Simulation summary

rev-vdW-DF2//r2SCAN+rVV10 predicts that the etch step *NbOCl + *Cl → NbOCl2(g) (the Nb is an adatom, and takes Cl from the terrace) on Nb(110) with 0.8 Cl per nm² on its terrace (1.23 nm² cell) (remark: not checked against measurements; the open-shell product is less sure) has a reaction energy including product desorption of 5.45 eV and an E_des of the gaseous product of 5.18 eV.
DLPNO-CCSD(T)/CBS//B3LYP-D4 plus ωB97M-V/SMD solvation gives Ge-Ge bond cleavage in GeH2(GeH3)-GeH3 (a cluster model of germanium) by HF2⁻ in aqueous solution (explicit solvation by 3 extra waters, 1 molar etchant, direct channel, not via an adduct) (remark: this method missed its lab check) a Gibbs free energy of association of the separated reactants into the reactant complex at 25 °C of 31.2 kJ mol⁻¹, a Gibbs energy of the transition state relative to the separated reactants (Ge-F forms, Ge-Ge breaks and H transfer, 25 °C) of 157.8 kJ/mol and a G(product complex) − G(separated reactants) at 25 °C of 53.5 kJ mol⁻¹.
a collision-limit estimate on CCSD(T)//PBE0-D3(BJ) with Lindemann falloff gives the gas-phase reaction CH3CHCHN(CH3)CH3 → CH3CHCHNCH3 + CH3 (remark: not checked against measurements) a log10 of the upper limit to the rate constant in s⁻¹ at 300 °C in 100 Pa of N2 of -6.1.
HISS predicts that V_As near the interface of Al2O3 with cation-terminated In0.5Ga0.5As(001) (Al2O3 on the lower cation-terminated (001) side of In0.5Ga0.5As, interface 2, site 1.9 Å into the In0.5Ga0.5As with a coordination shell of 2 Ga and 2 In) (remark: one site in one model; includes a wider rearrangement of the stack; the same calculation in HSE06 missed its lab check) has a U_eff = E(q+1) + E(q−1) − 2E(q) at q = 0 of -0.08 eV and a U_eff = E(q+1) + E(q−1) − 2E(q) at q = -1 of 0.90 eV.
RPBE//rev-vdW-DF2 gives the reaction Al(acac)(CH3)* → Al(acac)* + CH3* on Al/Ni-terminated NiAl(110) (acac: acetylacetonate) (remark: this method puts whole depositions too far uphill) a reaction energy for separately adsorbed reactants and products of 0.53 eV.
scalar-relativistic LDA gives an isolated neutral As–Pb atom pair (lowest electronic state found, relative to the separated-atom limit) (remark: not checked against measurements; lacks spin-orbit coupling, which matters here) a pair interaction energy at an interatomic distance of 1.1 Å of 140.8 eV, a pair interaction energy at an interatomic distance of 1.2 Å of 88.92 eV, a pair interaction energy at an interatomic distance of 1.3 Å of 56.38 eV, a pair interaction energy at an interatomic distance of 1.4 Å of 35.50 eV, a pair interaction energy at an interatomic distance of 1.5 Å of 21.84 eV and a pair interaction energy at an interatomic distance of 1.6 Å of 12.79 eV.
DD-RSH-CAM predicts that Zn(Ga) in zinc-blende gallium monoarsenide has a Zn–As nearest-neighbour bond length for charge -1 of 2.45 angstrom and a magnitude of the Zn displacement from its lattice site for defect charge -1 of 0.02 angstrom.
ωB97M-V//r2SCAN+rVV10 gives the ligand transfer O* + Hhfac → O-H* + hfac*, which hands hfac to a top Hf atom (originally bonded to 5 O) on clean a-HfO2 (in-plane supercell area: 1.19 nm2) (remark: not checked against measurements; one patch of a glass that a learned potential made) an E_ads of the reactant prior to reaction (more negative = stronger binding) of -1.73 eV and a product energy with respect to the separated reactants of -3.43 eV.
rev-vdW-DF2 predicts that the reaction W((CH3)3CN)2(N(CH3)2)* → W((CH3)3CN)(N(CH3)2)* + (CH3)3CN* on W(110) has a breaking W-N bond distance at the TS of 2.63 angstrom, a TS imaginary mode frequency with a frozen slab (absolute value) of 134 cm-1, a q_ads(TS), net Bader charge of -1.53 e and a ZPE difference between transition state and initial state of -0.07 eV.
r2SCAN predicts that Ru(i) in 4H-carborundum (space group P63mc) (4H polytype, charge +2, atom: Si with 4 C at 1.77 to 2.01 Å and 1 Ru at 2.16 Å, 2.2 Å from the defect) has a ground-state partial charge on silicon from Bader analysis of 2.66 e and a shift in the QTAIM atomic charge of Si from its value in the defect-free crystal of -0.07 e.
r2SCAN predicts that an extra Al atom in hydrogenated amorphous silicon carbonitride (SiCN:H) with 39% H (charge +2, mean over cells' lowest sites) (remark: this method missed its lab check; the glass is a bond-switching model; charge or spin leaves the guest in some cells) has a d_min(Al–X), X = any neighbouring atom of 1.79 angstrom.
r2SCAN gives the substitutional-interstitial W-O pair (W on the Al site) in Al (aluminium) (space group Fm-3m) (supercell size: 108 sites) (remark: not checked against measurements; may not be converged with the k-mesh; only an order of magnitude, with no vibrational entropy) a log10 of the equilibrium association constant K = [XY]/([X][Y]) in dilute solution at 100 °C (pair and free-solute concentrations per host atom) of 1.9 and a log10 of the equilibrium association constant K = [XY]/([X][Y]) in dilute solution at 400 °C (pair and free-solute concentrations per host atom) of 1.7.
rev-vdW-DF2//r2SCAN+rVV10 gives SnCl4 adsorbed on the hydroxylated anatase TiO2 (001) surface (4.7 terminal OH nm⁻²) (associative (non-dissociative) adsorption at 0.78 nm⁻²) (remark: not checked against measurements; the real surface's reconstruction is left out) an adsorption energy (negative if bound) of -0.63 eV.
ωB97M-V//PBE0-D3(BJ) predicts that the gas-phase reaction Sc(dmap)3 + H2O → Sc(OH)(dmap)2 + Hdmap (dmap: 1-dimethylamino-2-propoxo) (remark: not checked against measurements) has a 298 K reaction enthalpy of 14.6 kJ mol⁻¹, a Gibbs energy change on reaction at 298 K and 1 bar of -8 kJ mol⁻¹, a Gibbs energy change on reaction at 500 K and 1 bar of -24 kJ mol⁻¹ and a Gibbs energy change on reaction at 700 K and 1 bar of -40 kJ mol⁻¹.
r2SCAN predicts that a self-supporting film (orientation (010), thickness 2.34 nm) of NiSi (nickel monosilicide) (space group Pnma) (14 monolayers) has a g(EF), electronic density of states per atom at the Fermi level of 0.271 states/(eV atom).
r2SCAN gives O interstitial in amorphous In-Zn-O (In:Zn = 1:1) (charge -1, with O bonded to Zn at 1.94 Å, Zn at 2.14 Å, In at 2.17 Å, In at 2.19 Å) (remark: a learned potential made the glass) a Bader charge of that O of -1.14 e.
harmonic transition-state theory on rev-vdW-DF2 gives the formation of Mo(NH2)F4* and HF* from Mo(NH2)(HF)F4* on the Mo/N-terminated (001) facet of β-phase Mo2N (remark: this method missed its lab check on barriers; the program warned about an electronic state; no saddle, as the path falls straight to the products; a reactant or product has no intact minimum; further bonds break past the saddle) a lg(k_rev/s⁻¹) at 300 °C, site-normalised, unit coverages of -7.5.
PBEsol predicts that Ca and Si co-doped wurtzite Al0.75Sc0.25N (4.17% and 4.17% of cation sites, respectively) (cell and ions relaxed to zero stress, single Al32Sc12Si2Ca2N48 SQS cell) has a vL along c at constant D of 8.92 km s⁻¹.
r2SCAN+rVV10 predicts that Mg-substituted wurtzite ZnO (58.3% cation-site substitution) (zero external stress, random alloy modelled by one Mg28Zn20O48 SQS, no domain walls) has a piezoelectric tensor component e33 at fixed internal coordinates of -0.34 C/m², an internal-strain term of e33 of 1.94 C/m² and a clamped-ion elastic modulus C33 of 277 GPa.
r2SCAN+rVV10 gives B-substituted wurtzite Al0.75Sc0.25N (8.33% cation-site substitution) ((0001)-oriented film at +1% biaxial strain, single Al32Sc12B4N48 special quasirandom structure) a CN_eff(N) of 3.2 and a mean bond length at N sites of 1.839 angstrom.
r2SCAN+rVV10 predicts that the etch step *In + *OH + HF(g) + H2O(g) → *In-F + H2O(g) + H2O(g) (HF turning OH into H2O, with H2O as the proton's relay, with its F going to In) on a-InGaZnO4, surface OH number density = 6.9 per nm² (in-plane supercell area: 1.16 nm2) (remark: not checked against measurements; a barrierless path may exist; a higher saddle may lie on the way; one patch of a glass that a learned potential made; the saddle covers only a later part of the step; the saddle covers only part of the step; the surface is metastable, as it has a lower form) has an energy barrier of the back reaction from the adsorbed products of 0.18 eV.
RPBE predicts that Pt_5/TiN(100) (clean surface) (adsorption only, no surface reaction) (remark: the same calculation in r2SCAN+rVV10 missed its lab check; a larger cell may hold a lower, longer shape) has an energy of the heaped or upright form less the flat-lying form of 0.01 eV.
r2SCAN-D4//ωB97X-D3(BJ) predicts that the gas-phase ion-pair formation e⁻ + GeCl3(NHtBu) → GeCl3⁻ + NHtBu⁺ (rearranged) + e⁻ (remark: not checked against measurements) has a reaction threshold energy from thermochemistry at 0 K of 4.40 eV.
rev-vdW-DF2 predicts that CF2O* → CF2* + O* on Rh(111) (remark: this method missed its lab check) has an activation energy from the adsorbed reactant of 0.96 eV and a transition-state energy referenced to the vapour-phase reactant of 0.38 eV.
PBEsol Born charges gives the cell's unreacted Si-H bonds (7, held in place) around the step Si-H* + AlMe3 → Si-AlMe2* + CH4 on H–Si(100)(2×1) with one Si–H bond per dimer atom (slab model with a cell area of 1.2 nm²) (remark: not checked against measurements; the product may have lower forms; rough, from few k-points) a total stretching-mode intensity IIR after the reaction step (surface-normal field) of 79 km/mol.
r2SCAN gives wurtzite-type AlN containing O at 6.25% of anion sites and charge-balancing cation vacancies at 2.08% of cation sites (Al47N45O3 cell, film with (0001) orientation at +2% equibiaxial strain) (remark: the same calculation in r2SCAN+rVV10 missed its lab check) a kt2 (electromechanical coupling) of 11.2 %.
r2SCAN+rVV10 predicts that O2 adsorbed on bare β-Si3N4(0001) (coverage 0.67 per nm², intact) (remark: the surface is metastable, as it has a lower form; at best metastable, as a reacted form is lower in r2SCAN+rVV10) has an E_def,surf of 1.35 eV, an adsorbate contribution to the deformation energy of 1.75 eV, an interaction energy between the deformed adsorbate and the deformed surface of -4.36 eV, an Ec^nl contribution to E_ads of -0.15 eV, a ΔZPE of adsorption of 0.07 eV and a maximum adsorbate vibrational wavenumber (harmonic approximation) of 1010 cm-1.
HSE06-D3(BJ)//r2SCAN+rVV10 gives the reaction NH3(g) → NH2* + H* (dissociative adsorption; NH2 goes to the Al atom and H to the N atom) at two bonded surface atoms (bare Al and bare N) on clean AlN(10-10) (1.23 nm² cell) (remark: r2SCAN+rVV10 missed its lab check on barriers) a barrier height referenced to the adsorbed state of 0.78 eV, an energy of the transition state above the separated reactants of -1.18 eV and a reverse barrier of 1.35 eV.
r2SCAN+rVV10//rev-vdW-DF2 gives the reaction Al(CH3CH(CH2)CH3)3(g) + Ru(EtCp)2(g) → RuAl(s) + 2 cyclo[C(CHCH3)CHCHCHCH](g) + 3/2 CH3CH(CH3)CH3(g) + 3/2 CH3C(CH2)CH3(g) + H2(g) (remark: this method missed its lab check, putting depositions too far uphill) a reaction energy without zero-point or thermal corrections of 1.45 eV, a reaction free energy at 200 °C with each gas at 1 bar of -1.98 eV, a reaction free energy at 300 °C with each gas at 1 bar of -2.61 eV and a reaction free energy at 400 °C with each gas at 1 bar of -3.24 eV.
binary-encounter-Bethe (BEB) theory on Hartree-Fock orbitals with an ωB97M-V threshold predicts that gaseous NH2Cl (name: chloroamine) (remark: not checked against measurements) has a maximum of the total ionization cross section σ_ion(E) for electron collisions of 5.80 Å² and a peak position of the electron-impact ionization cross section of 76 eV.
HSE06 gives interstitial carbon close to the interface of SiO2 with the (11-20) face of 4H-SiC (in amorphous SiO2, 4.7 Å from interface 1, coordinated by 2 O and 1 Si in charge state +2 and by 1 O and 2 Si in charge state -2) (remark: one site in one model; a metastable level; includes a wider rearrangement of the stack; the defect moves or rebonds away from this site; not converged with the cell's size; this method missed its lab check) an ε(+2/+1) − E_VBM, 4H-SiC of 2.39 eV, an energy of the 4H-SiC CBM above the +2/+1 transition level of 0.75 eV, a +2/+1 CTL referenced to the VBM of amorphous SiO2 of 4.69 eV, a trap level (+2/+1) below EC of a-SiO2 of 2.78 eV, an ε(+1/0) − E_VBM, 4H-SiC of 0.66 eV and an energy of the 4H-SiC CBM above the +1/0 transition level of 2.48 eV.
r2SCAN predicts that Va(O) in hexagonal lanthanum sesquioxide (defect charge 0, at the O position coordinated by 6 lanthanum atoms at 2.73 Å) (remark: leaves out electrons in basins with no nucleus) has an average partial charge from Bader analysis of 6 lanthanum atoms 2.8 Å away from the defect center of 1.94 e, an average partial charge from Bader analysis of 6 oxygen atoms 3.1 Å away from the defect center of -1.38 e, a Bader partial charge q on one oxygen atom lying 3.9 Å from the defect center of -1.44 e, an average partial charge from Bader analysis of 3 oxygen atoms 4.0 Å away from the defect center of -1.44 e and an average partial charge from Bader analysis of 2 oxygen atoms 5.1 Å away from the defect center of -1.36 e.